a-InGaZnO<sub>4</sub> (cooling rate 270 K/ps), Zn atom (bonded to 4 O at 1.94 to 2.04 Å), defect-free, quenched sample 5 / HSE06 on r2SCAN geometries (remark: such values missed their lab check; a learned potential made the glass) / quadrupole coupling C_Q of ⁶⁷Zn: 26.8 MHz